[r2SCAN+D3(BJ)-ATM] BGe5N8 in Cc, middle pair: net spin magnetic moment per cell = 2 μB, maximum local spin moment = 0.253 μB
[r2SCAN+SOC] Pt₃Pd₃GeSi₂ in No. 143, neutral point defect v_{Pd}, cell size N_atoms = 27: density of electronic states g(E) within roughly 0.4 eV on either side of the Fermi level = 0.222 states/eV per atom
[PBEsol] Sr₄Au₃Bi in No. 139, point defect Pd_{Au} (site 1 of 2), 1-in-15 replacement: density of electronic states g(E) within roughly 0.4 eV on either side of the Fermi level = 0.485 states/eV per atom
[PBEsol] BaMgGe in No. 129: elastic constant C33 = 56.22 GPa, elastic constant C44 = 18.89 GPa, isotropic Poisson ratio (VRH) = 0.222, longitudinal wave velocity of the polycrystalline aggregate = 3.818 km/s, polycrystalline transverse sound velocity = 2.283 km/s, Debye characteristic temperature from elastic data = 248.4 K
[HSE06] In₅GaP₃As₃ in No. 6, point defect Al_{In} (site 2 of 5), 1-in-10 replacement (remark: doubtful: it includes the strain energy of another functional's geometry): substitutional energy = -0.69 eV
[HSE06] HfRu₂FeC in No. 10: density of electronic states g(E) within roughly 0.4 eV on either side of the Fermi level = 0.237 states/eV per atom
[r2SCAN+D3(BJ)] ScAlCl₆ in No. 146, two-dimensional crystal, N = 2 layers: conduction band minimum below the vacuum level = 4.04 eV
[PBEsol] V₂Fe₃S₄ in No. 8: heat of formation = -0.66 eV atom⁻¹
[PET-OMat-S (machine-learned potential)] IrBiP(001) in No. 14, 8.8 Å thick: specific surface energy = 0.95 J m⁻²
[HISS] HfCrAlC in P-6m2, neutral Hf vacancy, 32-atom cell: density of electronic states g(E) within roughly 0.4 eV on either side of the Fermi level = 0.273 states/eV per atom, spin polarization around the Fermi energy = -11.06 %, net spin magnetic moment per cell = 19.33 μB, maximum local spin moment = 2.724 μB
[HSE06] VNbW₂O₁₀ in No. 99, neutral point defect Va_{O} (next to 1 Nb and 1 W), cell size N_atoms = 28: calculated largest energy gap near the Fermi level = 1.333 eV, calculated HOMO-LUMO gap = 0.740 eV, net spin magnetic moment per cell = 2 μB, maximum local spin moment = 0.754 μB
[r²SCAN] monoclinic ZrO2 in P21/c, Na substituting for Zr, 1 in 8: substitutional energy = 12.13 eV
[LDA] PtPdSi₂(010) in No. 11, 5.3 Å thick: density of electronic states g(E) within roughly 0.2 eV on either side of the Fermi level = 0.413 states/eV per atom
[r2SCAN+rVV10] Ca₄Ni in No. 166, point defect Cu_{Ni}, 1-in-7 replacement: substitutional energy = 0.00 eV
[HSE12] Sc₃Pd₂Cu(101̄0) in No. 164, 11.9 Å thick: work function Φ = 3.29 eV
[optB88-vdW] Sr₆GeN₂(010) in No. 12, 5.3 Å thick (remark: doubtful: it includes the strain energy of another functional's geometry): specific surface energy = 0.44 J m⁻²
[SevenNet-l3i5 (machine-learned potential)] ilmenite-type ZnGeO3 in R-3, (10-11) surface, 4.1 Å film: specific surface energy = 0.64 J m⁻²
[MACE-MPA-0 (machine-learned potential)] Ti₂Sn(001) in No. 139, 13.5 Å thick: specific surface energy = 2.26 J m⁻²
[r2SCAN+D3(BJ)] Bi₈Te₃SeS₂ in No. 6: density = 8.130 g/cm^3, avg. NN distance r_NN = 2.982 Å, unit-cell parameter a = 7.455 Å, lattice parameter b = 4.315 Å, c = 14.18 Å, cell angle beta (conventional cell) = 100.3 deg
[WC] CdZn3Se4 in Amm2, Te substituting for Se (next to 2 Cd and 2 Zn), 1 in 16 (remark: doubtful: it includes the strain energy of another functional's geometry): substitutional energy = 0.76 eV
[r²SCAN] SnGeSi2O8 in Pm, N substituting for O (site 2 of 8), 6.25% N: unit-cell parameter a = 4.378 Å, lattice parameter b = 2.872 Å, c = 8.870 Å, average bond length at the dopant site (3 nearest neighbors) = 1.855 Å, relative change in volume per atom = 0.939 %
[PBEsol] Mn₄Co₅Ni in No. 123, neutral point defect v_{Ni}, 40-atom simulation cell, with respect to the elemental phases: defect formation energy = 1.20 eV
[mBEEF] Hf₂TaSn₂Se₁₀ in No. 12 (remark: doubtful: it includes the strain energy of another functional's geometry): heat of formation = -0.79 eV atom⁻¹
[TM] VRuCoGa in No. 99: density of electronic states g(E) within roughly 0.2 eV on either side of the Fermi level = 0.558 states/eV per atom, Fermi-surface average of v_F = 1.966 10⁵ m/s, spin polarization around the Fermi energy = 73.65 %, maximum local spin moment = 0.847 μB